TiCuKSe₃ (P2₁/m) by r2SCAN meta-GGA => mh* along b 0.35 m_0, hole effective mass along [101] 1.3 m_0, hole mass mh at 6 degrees from [101̄] 49 m_0
Ca₄SbBr₅ (C2/m) by r2SCAN+rVV10 => mh* along b 0.24 m_0, mh at 9° to [001] 4.7 m_0, hole eff. mass (9° from bc-plane normal) 12 m_0
ScInP₂O₈ (I4̄m2) by r2SCAN meta-GGA => ab-plane hole mass 2.0 m_0, hole effective mass along the c axis 8.2 m_0
WNBr₃ (P1̄) by r2SCAN+rVV10 => hole mass mh at 13° off the b-axis 2.2 m_0, hole mass mh at 22 degrees from [011] 7.6 m_0, hole eff. mass (10° from bc-plane normal) 12 m_0
K2CoP4O12 (Cc) by r2SCAN+U => mh at 2° to [001] 8.1 m_0, mh* along b 34 m_0, hole eff. mass (2° from bc-plane normal) 46 m_0
CrS₂O₈ (P1) by r2SCAN+U => hole eff. mass (21° from bc-plane normal) 5.7 m_0, mh at 12° to [001] 16 m_0, mh* (17° from b*) 19 m_0
Tl₂RbF₈ (C2/m) by r2SCAN meta-GGA => m*h,a 1.5 m_0, hole effective mass mh* normal to the (001) plane 2.9 m_0
NaRb₃Se₂ (Ibam) by r2SCAN+rVV10 => hole effective mass along the c axis 2.8 m_0, m*h,a 5.1 m_0, mh* along b 18 m_0
CaSiO₃ (C2/m) by r2SCAN meta-GGA => mh at 2° to [100] 1.9 m_0, mh* along b 6.1 m_0, m* of holes at 2° from the normal to (001) 14 m_0
Ta₂MgO₆ (Pmn2₁) by r2SCAN meta-GGA => mh* along b 3.9 m_0, m*h,a 3.9 m_0, hole effective mass along the c axis 4.7 m_0
SrWN3 (C2/m) by r2SCAN meta-GGA => mh at 5° to [100] 0.92 m_0, mh* along b 3.8 m_0, m* of holes at 5° from the normal to (001) 4.7 m_0
Tl₂U₃O₁₄Te₂ (P1̄) by r2SCAN meta-GGA => mh at 17° to [100] 6.2 m_0, hole mass mh at 13 degrees from [11̄1] 8.8 m_0, hole mass mh at 20 degrees from [111] 17 m_0